DFT results

Q: What does r²SCAN give for Au2InSb (P4/mmm) (+1% axial strain in the [100] direction) (remark: doubtful: the k-mesh, or the interpolation on it, may be too coarse)?
A: The energy relative to the unstrained cell is 0.334 meV/atom and the uniaxial stress, positive in tension is 0.373 GPa.